Calculated properties

Crystal & Space group & Functional & DOS near E$_F$ (about ±0.4 eV) [states/eV per atom] \\
\hline
NbAl$_4$ & Cm & r2SCAN & 0.402 \\